With HSE06-D3(BJ)//r2SCAN+rVV10 with a ωB97M-V cluster correction, we obtain for the etch step (*O)3SiF + HF(g) + HF(g) → (*O)2SiF2 + *OH + HF(g) (HF breaking the Si-O back bond, with a second HF as the proton's relay) on amorphous SiO2 with 4.1 × 10¹⁴ F atoms/cm² (at the Si that starts bonded to F at 1.56, O at 1.61, O at 1.62 and O at 1.64 Å, whose 1.64 Å bond breaks, 1.45 nm² cell) (remark: r2SCAN+rVV10 missed its lab check on barriers; one patch of a glass that a learned potential made; one site of one small amorphous model; the surface is metastable, as it has a lower form) an activation barrier relative to the adsorbed reactants of 1.03 eV, an ETS (relative to separated reactants) of 0.39 eV, a reverse barrier from the adsorbed products of 1.92 eV and an effective barrier (largest energy rise from an earlier to a later state along the pathway, including desorption) of 1.03 eV.